formula; case; functional; remark; result
gaseous TiF2Cl2; -; PBE0-D3(BJ); -; "Ti-F distance (centre to ligand) 1.734 Å; Ti-Cl distance (centre to ligand) 2.172 Å; intrinsic atomic orbital charge on the central Ti 1.50 e; Bader charge on the central Ti 2.28 e"
SF6 on Si(110) terminated by one H atom per surface Si atom; molecular adsorption, coverage 0.80 nm⁻²; r²SCAN+rVV10; -; "net Bader charge on the adsorbate -0.02 e; vacuum level shift on adsorption -0.03 eV"
amorphous indium gallium zinc oxide with an atomic ratio of In:Ga:Zn = 1:1:2; "Ga atom (bonded to 4 O; 2.60 Å from the defect) at interstitial H (charge -1; as H on metal; nearest metals Zn at 1.7 Å, In at 2.1 Å, Zn at 2.3 Å, Ga at 2.6 Å and In at 3.2 Å)"; DFT (r2SCAN); "not checked against measurements; a learned potential made the glass; usually not the lowest form at this charge; without the cell's charged background, about 0.2 eV higher per unit of positive charge; with the core hole its sign may differ"; "initial-state Ga 1s binding-energy shift (relative to its element's mean in the defect-free film) -0.15 eV; initial-state Ga 1s binding-energy shift (relative to the same atom without the defect) -0.13 eV"
the L12 Al3Sc(111) / 8.1 Si atoms per nm² / L12 Al3Sc(111) junction; listed from the bottom up, close-packed rows parallel, the two leads twinned; DFT (PBEsol); "the same calculation in r2SCAN missed its lab check; an idealized interface; the parted faces rebuild"; work of separation (at the weakest cut) 2.59 J/m²
layered hexagonal GaN doped with 8.33 cat% La, held flat; epitaxially strained to the (0001) plane of the wurtzite phase at 0% biaxial strain, single Ga44La4N48 SQS; r²SCAN+rVV10; -; "mean Bader charge of Ga 1.66 e; mean Bader charge of La 1.86 e; mean Bader charge of N -1.68 e"
4-atom Mo cluster on TiN(111), with a full layer of O in the places of the next N, and H on one O in three; energetically preferred 3D or upright adsorption geometry; r²SCAN+rVV10; an idealized termination; "shortest Mo-Mo distance within the cluster 2.30 Å; shortest distance to a surface O atom 1.99 Å; net Bader charge on the cluster 1.28 e; net Hirshfeld spin moment on the cluster 1.7 μB; adhesion energy against the free cluster frozen in this shape (positive if bound) 4.06 eV"
C interstitial near the SiO2/4H-SiC(1-100) interface; 0.9 Å into the 4H-SiC from interface 1, bonded to 3 C at charge +2, bonded to 3 C + 1 Si at charge -4; hybrid DFT (HSE06); "one site in one model; includes a wider rearrangement of the stack; the defect moves or rebonds away from this site; not converged with the cell's size; an unsure charge correction; this method missed its lab check"; "effective correlation energy U (charge -1) -1.45 eV; effective correlation energy U (charge -2) 1.24 eV; effective correlation energy U (charge -3) 0.43 eV"
O interstitial in amorphous In-Ga-Zn-O (In:Ga:Zn = 3:2:1); peroxo site, q = 0 geometry: d(O–Ga) = 1.86 Å, d(O–In) = 2.18 Å, d(O′–Ga) = 2.16 Å, d(O′–In) = 2.17 Å, E_F = E_C, vs. ½O2; HISS; "a learned potential made the glass; not checked against measurements, and a related check on crystals missed; one site in one model"; "formation energy (charge 0) 0.46 eV; formation energy (charge -2) -1.58 eV"